Computed values

PBE run on chalcopyrite-type ZnSiP2 finished: elastic Debye temperature = 494.3 K; vs expt.: Debye temperature = 445.2 K (calorimetric, extrapolated to 0 K)
PET-OMAD-S (machine-learned potential) run on Pb3S2Se [Cmmm] finished: elastic Debye temperature = 194.2 K
PBE run on N4 Nb3 Ta1 [Pmm2, #25] finished: elastic Debye temperature = 729.0 K
PBE run on O2 Ti1 [P42/mnm, #136], with the lattice vectors of SnO2 finished: elastic Debye temperature = 608.7 K; vs expt.: unstrained O2 Ti1 (rutile, P42/mnm): Debye temperature = 740 K (298 K, calorimetric, heat capacity)